Simulation summary

Q: What does r2SCAN give for a Ga atom (with a share of the trapped electrons; neighbours O at 1.87, 1.90 and 1.93 Å; nearest metal Zn at 2.62 Å; 1.82 Å from the defect) at an O vacancy (charge 0; the missing O was bonded to 1 Ga and 3 Zn; nearest metals Zn at 1.7 Å, Zn at 1.8 Å, Ga at 1.8 Å, Zn at 2.6 Å and In at 3.4 Å) in InGaZnO4 in the amorphous phase (remark: a learned potential made the glass)?
A: The change in atomic-sphere s occupancy Δns (same atom, with the defect minus without) is 0.07.